DFT results

A surface O atom (bonded to Al, and to W of the adsorbate; 0.5 Å above the adsorbate-free surface's top heavy atom) beside the adsorbed product of the step WF5* → WF4* + F* (earlier: WF6 dissociates at its bond to F) on clean (0001)-oriented α-Al$_2$O$_3$ surface (coverage 0.73 × 10¹⁴ cm⁻²) was studied in r2SCAN+rVV10 (remark: the product may have lower forms), where its O-Al bond distance equals 2.14 Å and its bond length between surface O and adsorbate W equals 1.73 Å.